Relaxed structures from a DFT study of Bi on Ge's site next to interstitial H in Ge (Fd-3m)

They can include metastable forms and reference structures, such as a clean host or a free molecule. Learned potentials proposed many of the starting structures, and made any amorphous part.

A periodic cell (BiGe255H), relaxed in HSE06:
257
Lattice="-11.372 11.372 11.372 11.372 -11.372 11.372 11.372 11.372 -11.372" pbc="T T T"
Bi 8.368 8.368 -8.368
Ge 12.797 7.11 -7.11
Ge 10.037 10.038 -7.065
Ge 7.11 12.798 -7.11
Ge 6.593 6.594 -6.594
H 5.676 5.677 -5.676
Ge 14.215 5.686 -5.686
Ge 11.399 8.543 -5.673
Ge 8.542 11.4 -5.673
Ge 5.686 14.216 -5.686
Ge 8.589 5.608 -5.608
Ge 5.607 8.59 -5.608
Ge 12.793 4.265 -4.265
Ge 9.966 7.123 -4.257
Ge 7.122 9.967 -4.257
Ge 4.264 12.794 -4.265
Ge 7.127 4.207 -4.206
Ge 4.206 7.128 -4.206
Ge 2.844 2.845 -2.845
Ge 8.534 2.795 -2.795
Ge 14.214 2.843 -2.843
Ge 5.683 5.684 -2.839
Ge 11.375 5.685 -2.838
Ge 2.794 8.535 -2.795
Ge 8.525 8.526 -2.836
Ge 5.684 11.376 -2.838
Ge 2.842 14.214 -2.843
Ge 1.424 1.424 -1.424
Ge 7.106 1.391 -1.391
Ge 12.79 1.422 -1.422
Ge 18.476 1.442 -1.442
Ge 4.264 4.265 -1.416
Ge 9.952 4.258 -1.416
Ge 15.634 4.269 -1.424
Ge 1.39 7.106 -1.391
Ge 7.101 7.102 -1.415
Ge 12.795 7.105 -1.417
Ge 4.258 9.952 -1.416
Ge 9.95 9.95 -1.421
Ge 1.421 12.791 -1.422
Ge 7.105 12.796 -1.417
Ge 4.268 15.635 -1.424
Ge 1.442 18.476 -1.442
Ge 2.85 0.005 -0.005
Ge 8.531 -0.019 0.02
Ge 14.211 0.002 -0.001
Ge 19.916 0.038 -0.038
Ge 5.686 2.84 0.004
Ge 11.374 2.844 0.005
Ge 17.055 2.849 -0.004
Ge 0.004 2.851 -0.005
Ge 2.839 5.687 0.004
Ge 8.531 5.684 0.001
Ge 14.216 5.686 0.003
Ge -0.02 8.531 0.02
Ge 5.683 8.531 0.001
Ge 11.371 8.528 0
Ge 2.843 11.375 0.005
Ge 8.527 11.372 0
Ge 0.001 14.212 -0.002
Ge 5.685 14.216 0.003
Ge 2.848 17.056 -0.004
Ge 0.037 19.917 -0.038
Ge 18.436 -1.334 1.335
Ge -1.335 18.437 1.335
Ge 1.435 -1.418 1.418
Ge 7.107 -1.433 1.434
Ge 12.793 -1.422 1.422
Ge -1.418 1.436 1.418
Ge 4.267 1.423 1.425
Ge 9.95 1.42 1.424
Ge 15.619 1.441 1.416
Ge 1.422 4.267 1.425
Ge 7.108 4.264 1.422
Ge 12.789 4.27 1.425
Ge -1.434 7.108 1.434
Ge 4.263 7.109 1.422
Ge 9.948 7.108 1.422
Ge 7.107 9.949 1.422
Ge 12.791 9.949 1.421
Ge 1.419 9.951 1.424
Ge -1.422 12.793 1.422
Ge 4.269 12.79 1.425
Ge 9.948 12.792 1.421
Ge 1.44 15.62 1.416
Ge 2.849 -2.842 2.842
Ge 8.529 -2.849 2.85
Ge 14.207 -2.846 2.847
Ge 0.037 0.038 2.827
Ge 5.687 -0.001 2.845
Ge 11.371 0 2.844
Ge 17.044 0.028 2.829
Ge 8.529 2.843 2.844
Ge -2.843 2.85 2.842
Ge 2.855 2.856 2.844
Ge 14.205 2.852 2.847
Ge -0.001 5.688 2.845
Ge 5.688 5.689 2.841
Ge 11.368 5.689 2.844
Ge -2.85 8.53 2.85
Ge 2.842 8.529 2.844
Ge 8.522 8.523 2.842
Ge -0.001 11.372 2.844
Ge 5.689 11.369 2.844
Ge 11.352 11.353 2.841
Ge -2.847 14.208 2.847
Ge 2.851 14.206 2.847
Ge 0.027 17.045 2.829
Ge 15.628 -1.405 4.249
Ge -1.406 15.629 4.249
Ge 7.107 -4.266 4.266
Ge 12.787 -4.27 4.27
Ge 4.267 -1.42 4.267
Ge 9.95 -1.423 4.265
Ge 1.442 1.442 4.268
Ge 7.107 1.422 4.265
Ge 12.788 1.424 4.267
Ge -1.421 4.267 4.267
Ge 4.271 4.272 4.265
Ge 9.949 4.265 4.264
Ge 15.636 4.265 4.264
Ge -4.267 7.107 4.266
Ge 1.421 7.108 4.265
Ge 7.105 7.106 4.265
Ge 12.793 7.107 4.264
Ge 4.265 9.949 4.264
Ge 9.938 9.939 4.265
Ge -1.424 9.95 4.265
Ge -4.271 12.787 4.27
Ge 1.423 12.789 4.267
Ge 7.106 12.794 4.264
Ge 4.264 15.637 4.264
Ge 8.53 -5.683 5.683
Ge 14.211 -5.688 5.688
Ge 5.686 -2.844 5.687
Ge 11.37 -2.841 5.688
Ge 2.848 0.004 5.688
Ge 8.527 -0.003 5.683
Ge 14.21 0.004 5.688
Ge 0.003 2.849 5.688
Ge 5.687 2.845 5.686
Ge 11.368 2.844 5.686
Ge -2.844 5.687 5.687
Ge 2.844 5.688 5.686
Ge 8.528 5.686 5.685
Ge 14.217 5.686 5.684
Ge -5.684 8.531 5.683
Ge -0.004 8.528 5.683
Ge 5.685 8.528 5.685
Ge 11.371 8.527 5.685
Ge -2.841 11.371 5.688
Ge 2.844 11.369 5.686
Ge 8.527 11.371 5.685
Ge -5.689 14.211 5.688
Ge 0.003 14.211 5.688
Ge 5.686 14.217 5.684
Ge 7.106 -7.1 7.1
Ge 12.788 -7.107 7.107
Ge 4.264 -4.264 7.107
Ge 9.949 -4.263 7.108
Ge 1.44 -1.416 7.124
Ge 7.107 -1.423 7.107
Ge 12.788 -1.42 7.114
Ge -1.417 1.441 7.124
Ge 4.268 1.425 7.109
Ge 9.946 1.418 7.103
Ge -4.265 4.265 7.107
Ge 1.424 4.269 7.109
Ge 7.107 4.265 7.107
Ge 12.796 4.263 7.104
Ge -7.101 7.107 7.1
Ge -1.423 7.108 7.107
Ge 4.264 7.108 7.107
Ge 9.951 7.105 7.105
Ge 1.417 9.947 7.103
Ge -4.264 9.95 7.108
Ge 7.105 9.952 7.105
Ge -7.108 12.788 7.107
Ge -1.42 12.788 7.114
Ge 4.262 12.797 7.104
Ge 8.528 -8.516 8.516
Ge 5.686 -5.684 8.527
Ge 11.368 -5.685 8.532
Ge 2.851 -2.847 8.539
Ge 8.528 -2.843 8.53
Ge 0.001 0.002 8.532
Ge 5.685 -0.003 8.528
Ge 11.367 0.003 8.528
Ge 2.842 2.843 8.53
Ge 8.525 2.834 8.521
Ge -2.847 2.852 8.539
Ge -5.685 5.686 8.527
Ge -0.004 5.686 8.528
Ge 5.686 5.686 8.528
Ge 11.375 5.684 8.523
Ge -8.517 8.528 8.517
Ge -2.843 8.529 8.53
Ge 2.833 8.525 8.521
Ge 8.529 8.53 8.522
Ge -5.686 11.368 8.532
Ge 0.002 11.367 8.528
Ge 5.683 11.376 8.523
Ge 9.947 -7.105 9.949
Ge 7.105 1.417 9.949
Ge 9.955 4.248 9.931
Ge 1.416 7.105 9.949
Ge 7.11 7.11 9.946
Ge -7.105 9.948 9.949
Ge 4.247 9.956 9.931
Ge 9.954 9.954 9.936
Ge 7.106 -4.264 9.95
Ge 4.269 -1.425 9.954
Ge 9.948 -1.421 9.952
Ge 1.421 1.422 9.953
Ge -1.426 4.27 9.954
Ge 4.264 4.265 9.95
Ge -4.265 7.107 9.95
Ge -1.422 9.949 9.952
Ge 8.542 5.673 11.344
Ge 5.672 8.543 11.344
Ge 8.527 -5.684 11.373
Ge 5.689 -2.844 11.375
Ge 2.843 -0.005 11.369
Ge 8.527 0 11.373
Ge -0.005 2.844 11.369
Ge 5.684 2.839 11.368
Ge -2.845 5.689 11.375
Ge 2.838 5.685 11.368
Ge -5.685 8.527 11.373
Ge -0.001 8.528 11.373
Ge 7.105 -7.105 12.792
Ge 4.265 -4.264 12.795
Ge 7.107 -1.422 12.795
Ge 4.258 1.416 12.792
Ge -4.265 4.265 12.795
Ge 1.416 4.258 12.792
Ge 7.122 4.257 12.777
Ge -7.105 7.105 12.792
Ge -1.422 7.108 12.795
Ge 4.256 7.123 12.777
Ge 5.685 -5.685 14.216
Ge 2.842 -2.843 14.215
Ge 5.683 -0.001 14.213
Ge -2.844 2.843 14.215
Ge 2.794 2.795 14.21
Ge 5.607 5.608 14.154
Ge -5.686 5.686 14.216
Ge -0.002 5.684 14.213
Ge 4.263 -1.422 15.635
Ge 1.39 1.391 15.638
Ge 4.206 4.206 15.616
Ge -1.423 4.264 15.635
Ge 2.839 -0.004 17.057
Ge -0.004 2.84 17.057
Ge 1.422 -1.424 18.477
Ge -1.425 1.423 18.477
Ge 0.004 0.005 19.894

A periodic cell (BiGe255H), relaxed in r2SCAN:
257
Lattice="-11.3521 11.3521 11.3521 11.3521 -11.3521 11.3521 11.3521 11.3521 -11.3521" pbc="T T T"
Bi 8.353 8.354 -8.353
Ge 12.775 7.098 -7.098
Ge 7.097 12.776 -7.098
Ge 10.024 10.025 -7.047
Ge 6.591 6.592 -6.592
H 5.679 5.68 -5.679
Ge 14.19 5.677 -5.676
Ge 11.381 8.529 -5.661
Ge 8.528 11.383 -5.661
Ge 5.675 14.191 -5.676
Ge 8.574 5.596 -5.596
Ge 5.595 8.575 -5.596
Ge 12.771 4.258 -4.257
Ge 4.257 12.772 -4.257
Ge 7.115 4.196 -4.196
Ge 4.195 7.116 -4.195
Ge 9.95 7.11 -4.25
Ge 7.109 9.951 -4.25
Ge 2.839 2.84 -2.84
Ge 8.52 2.789 -2.788
Ge 14.189 2.838 -2.838
Ge 5.672 5.674 -2.832
Ge 11.356 5.675 -2.833
Ge 2.787 8.521 -2.788
Ge 8.51 8.511 -2.832
Ge 5.674 11.357 -2.833
Ge 2.837 14.19 -2.838
Ge 1.421 1.422 -1.421
Ge 7.093 1.388 -1.387
Ge 12.767 1.42 -1.419
Ge 18.443 1.441 -1.441
Ge 4.256 4.257 -1.412
Ge 9.935 4.251 -1.413
Ge 15.607 4.262 -1.422
Ge 1.387 7.094 -1.387
Ge 7.089 7.09 -1.413
Ge 12.773 7.093 -1.414
Ge 4.25 9.936 -1.413
Ge 9.932 9.933 -1.419
Ge 1.419 12.769 -1.419
Ge 7.092 12.774 -1.414
Ge 4.26 15.608 -1.422
Ge 1.44 18.444 -1.441
Ge 2.845 0.005 -0.004
Ge 8.515 -0.02 0.02
Ge 14.186 0.002 -0.002
Ge 19.881 0.039 -0.039
Ge 0.004 2.846 -0.004
Ge 5.676 2.835 0.004
Ge 11.355 2.839 0.005
Ge 17.025 2.845 -0.004
Ge 2.834 5.678 0.004
Ge 8.516 5.674 0.001
Ge 14.191 5.676 0.004
Ge -0.021 8.517 0.02
Ge 5.673 8.517 0.001
Ge 11.351 8.513 0
Ge 2.838 11.356 0.005
Ge 8.512 11.352 0
Ge 0.001 14.187 -0.001
Ge 5.675 14.192 0.004
Ge 2.844 17.026 -0.004
Ge 0.038 19.882 -0.039
Ge 18.399 -1.327 1.328
Ge -1.328 18.4 1.328
Ge 1.433 -1.415 1.415
Ge 7.094 -1.431 1.432
Ge 12.77 -1.419 1.42
Ge -1.416 1.434 1.415
Ge 4.259 1.421 1.422
Ge 9.933 1.418 1.421
Ge 15.591 1.441 1.413
Ge 1.419 4.26 1.422
Ge 7.096 4.257 1.42
Ge 12.767 4.263 1.423
Ge -1.432 7.096 1.431
Ge 4.256 7.097 1.42
Ge 9.931 7.096 1.419
Ge 1.417 9.934 1.421
Ge 7.095 9.932 1.419
Ge 12.769 9.931 1.418
Ge -1.42 12.772 1.42
Ge 4.262 12.768 1.423
Ge 9.93 12.77 1.418
Ge 1.439 15.592 1.413
Ge 2.845 -2.837 2.838
Ge 8.514 -2.844 2.845
Ge 14.183 -2.841 2.842
Ge 0.038 0.04 2.823
Ge 5.677 0 2.84
Ge 11.351 0 2.839
Ge 17.012 0.031 2.823
Ge -2.838 2.846 2.838
Ge 8.514 2.838 2.839
Ge 14.179 2.848 2.842
Ge 2.851 2.852 2.839
Ge -0.002 5.678 2.84
Ge 5.678 5.679 2.836
Ge 11.348 5.68 2.839
Ge -2.845 8.516 2.845
Ge 2.837 8.515 2.839
Ge 8.507 8.508 2.837
Ge 5.679 11.349 2.839
Ge 11.331 11.333 2.836
Ge -0.001 11.353 2.839
Ge -2.842 14.185 2.842
Ge 2.847 14.18 2.842
Ge 0.029 17.014 2.823
Ge 15.601 -1.401 4.243
Ge -1.403 15.602 4.243
Ge 7.094 -4.258 4.259
Ge 12.764 -4.262 4.262
Ge 4.259 -1.417 4.26
Ge 9.932 -1.42 4.257
Ge 1.44 1.442 4.26
Ge 7.095 1.42 4.258
Ge 12.765 1.422 4.259
Ge -1.418 4.26 4.259
Ge 4.264 4.265 4.257
Ge 9.931 4.258 4.257
Ge 15.609 4.258 4.257
Ge -4.26 7.095 4.259
Ge 1.418 7.096 4.258
Ge 7.093 7.094 4.257
Ge 12.771 7.095 4.257
Ge -1.421 9.933 4.257
Ge 4.257 9.932 4.257
Ge 9.92 9.921 4.257
Ge -4.263 12.765 4.262
Ge 1.42 12.766 4.259
Ge 7.094 12.772 4.257
Ge 4.256 15.61 4.257
Ge 8.515 -5.673 5.673
Ge 14.183 -5.679 5.679
Ge 5.676 -2.838 5.677
Ge 11.35 -2.835 5.678
Ge 2.844 0.005 5.679
Ge 8.512 -0.003 5.673
Ge 14.185 0.005 5.678
Ge 0.004 2.845 5.678
Ge 5.677 2.841 5.676
Ge 11.348 2.84 5.676
Ge -2.84 5.677 5.677
Ge 2.84 5.678 5.676
Ge 8.513 5.676 5.676
Ge 14.192 5.677 5.674
Ge -5.674 8.516 5.673
Ge -0.004 8.513 5.673
Ge 5.675 8.514 5.676
Ge 11.351 8.513 5.675
Ge 2.839 11.349 5.676
Ge -2.836 11.352 5.678
Ge 8.512 11.352 5.675
Ge -5.68 14.184 5.679
Ge 0.004 14.186 5.678
Ge 5.676 14.193 5.674
Ge 7.094 -7.087 7.087
Ge 12.764 -7.095 7.096
Ge 4.256 -4.256 7.095
Ge 9.932 -4.255 7.096
Ge 1.439 -1.413 7.113
Ge 7.095 -1.42 7.094
Ge 12.765 -1.416 7.101
Ge -1.414 1.441 7.113
Ge 4.261 1.423 7.097
Ge 9.929 1.416 7.09
Ge -4.257 4.258 7.095
Ge 1.421 4.262 7.097
Ge 7.095 4.258 7.095
Ge 12.774 4.256 7.091
Ge -7.088 7.095 7.087
Ge -1.421 7.096 7.094
Ge 4.257 7.096 7.095
Ge 9.934 7.093 7.092
Ge -4.257 9.933 7.096
Ge 1.414 9.93 7.09
Ge 7.092 9.935 7.092
Ge 12.772 9.93 7.092
Ge -7.096 12.765 7.096
Ge -1.418 12.766 7.101
Ge 4.255 12.775 7.091
Ge 9.929 12.773 7.092
Ge 8.512 -8.5 8.501
Ge 5.676 -5.674 8.512
Ge 11.347 -5.674 8.518
Ge 2.847 -2.841 8.525
Ge 8.513 -2.837 8.515
Ge 0.001 0.002 8.518
Ge 5.675 -0.003 8.513
Ge 11.346 0.004 8.513
Ge -2.843 2.848 8.525
Ge 2.837 2.838 8.515
Ge 8.509 2.828 8.505
Ge -5.675 5.677 8.512
Ge -0.004 5.676 8.513
Ge 5.675 5.677 8.513
Ge 11.356 5.674 8.508
Ge -8.502 8.514 8.501
Ge -2.839 8.514 8.515
Ge 2.827 8.511 8.505
Ge 8.514 8.515 8.507
Ge -5.676 11.348 8.518
Ge 0.002 11.347 8.513
Ge 5.673 11.357 8.508
Ge 9.929 -7.092 9.932
Ge 7.094 -4.256 9.933
Ge 4.262 -1.422 9.937
Ge 9.93 -1.418 9.935
Ge 1.419 1.42 9.936
Ge 7.092 1.414 9.931
Ge 9.938 4.24 9.912
Ge -1.424 4.263 9.937
Ge 4.257 4.258 9.933
Ge -4.257 7.095 9.933
Ge 1.413 7.093 9.931
Ge 7.097 7.098 9.928
Ge -7.093 9.93 9.932
Ge -1.419 9.931 9.935
Ge 4.239 9.939 9.912
Ge 9.936 9.937 9.919
Ge 2.838 -0.005 11.349
Ge -0.006 2.84 11.349
Ge 5.674 2.834 11.348
Ge 2.832 5.675 11.347
Ge 8.528 5.662 11.322
Ge 5.66 8.529 11.322
Ge 8.512 -5.674 11.353
Ge 5.679 -2.839 11.356
Ge 8.512 0 11.353
Ge -2.84 5.68 11.356
Ge -5.675 8.513 11.353
Ge -0.001 8.513 11.353
Ge 7.092 -7.092 12.77
Ge 4.257 -4.256 12.773
Ge 7.094 -1.419 12.773
Ge 4.25 1.414 12.769
Ge -4.257 4.258 12.773
Ge 1.413 4.251 12.769
Ge 7.109 4.25 12.754
Ge -7.093 7.093 12.77
Ge -1.42 7.096 12.773
Ge 4.249 7.11 12.754
Ge 5.595 5.596 14.13
Ge 5.675 -5.675 14.191
Ge 2.837 -2.838 14.19
Ge 5.673 -0.001 14.188
Ge -2.839 2.838 14.19
Ge 2.787 2.789 14.184
Ge -5.676 5.676 14.191
Ge -0.002 5.674 14.188
Ge 4.255 -1.419 15.608
Ge 1.387 1.388 15.61
Ge 4.195 4.196 15.589
Ge -1.42 4.257 15.608
Ge 2.834 -0.004 17.027
Ge -0.005 2.835 17.027
Ge 0.004 0.005 19.859
